First-principles data

Formula	Symmetry	Method	Result
TlZnCrF6	#149	r2SCAN+U	effective density of states for holes at T = 300 K 1.7e+20 cm⁻³; E(VB) − E(VB−1) in the spin channel of the valence-band maximum 0.19 eV; depth of the opposite-spin valence-band top below the VBM 0.68 eV
Fe3Co3Ni2	#71	r2SCAN meta-GGA	dip position in the reflection spectrum 510 nm; reflectivity at the bottom of the spectral dip 53 %
WMo2Te4Se2	#156	r2SCAN+rVV10	mh* (ab plane) 0.87 m₀
V2OF5	#1	r2SCAN+U shifted to the HSE06 gap	index of refraction at 47° to the b-axis for a wavelength of 589 nm 1.68; refractive index at 589 nm for light polarized at 36° to a 1.92; index of refraction at 45° to the b-axis for a wavelength of 589 nm 2.15
TiNiGa	P-6m2	r2SCAN meta-GGA	R(450 nm) 50 %; R(550 nm) 52 %; R(633 nm) 52 %; R(650 nm) 52 %
Zr12RhIn3	#123	r2SCAN meta-GGA	formation energy per atom -0.26 eV atom⁻¹
Ag3HBr4	#4	r2SCAN+rVV10	formation energy per atom -0.34 eV atom⁻¹
LaIr2O6	#162	r2SCAN meta-GGA	K/G 3.49; compressional wave velocity 4.99 km s⁻¹; transverse speed of sound 2.27 km s⁻¹; average sound speed v_avg 2.56 km s⁻¹; characteristic Debye temperature Θ 319 K; glass limit of κ_lat 0.93 W m-1 K-1
LaMgMnSnO6	#7	r2SCAN+U	TCW -3.3 K
CrRuGa	#107	r2SCAN meta-GGA	number of electrons in occupied 4p states per Ga atom 2.2; occupied Ga 4p band center relative to the Fermi level -3.86 eV
ZrTi2Co3	#123	r2SCAN meta-GGA	number of electrons in occupied 4d states per Zr atom 3.3; occupied Zr 4d band center relative to the Fermi level -2.37 eV; number of electrons in occupied 3d states per Ti atom 2.9; occupied Ti 3d band center relative to the Fermi level -2.30 eV; number of electrons in occupied 3d states per Co atom 7.8; occupied Co 3d band center relative to the Fermi level -2.54 eV
Na4SrSb2	#166	r2SCAN+rVV10	number of electrons in occupied 5s states per Sb atom 1.7; antimony 5s band centre (filled states only, valence band top at zero) -8.11 eV; number of electrons in occupied 5p states per Sb atom 4.8; antimony 5p band centre (filled states only, valence band top at zero) -1.21 eV
CuScW2O8	#15	r2SCAN meta-GGA	effective hole mass along a direction tilted 11° from the normal to the b–c plane 2.4 m₀; hole effective mass at 11 degrees from the crystallographic c direction 4.5 m₀; effective hole mass parallel to b 14 m₀
Sr2RhCu3Ge4	#115	r2SCAN meta-GGA	interband ε2 at 3 eV 6.9; interband ε2 at 5 eV 7.3
LiTl3Sb2Se6	#12	r2SCAN+rVV10	orbital-resolved DOS at EF for Tl 6s (eV⁻¹ per Tl atom) 0.22; orbital-resolved DOS at EF for Tl 6p (eV⁻¹ per Tl atom) 0.083; orbital-resolved DOS at EF for Sb 5s (eV⁻¹ per Sb atom) 0.23; orbital-resolved DOS at EF for Sb 5p (eV⁻¹ per Sb atom) 0.086; orbital-resolved DOS at EF for Se 4p (eV⁻¹ per Se atom) 0.49
Ag3BiS3	R3c	r2SCAN meta-GGA	shear modulus G 10.0 GPa; elastic modulus (E) 27.2 GPa; Poisson's ratio σ 0.36; density 6.54 g/cm³; K 30.6 GPa; Ranganathan–Ostoja-Starzewski anisotropy index 0.49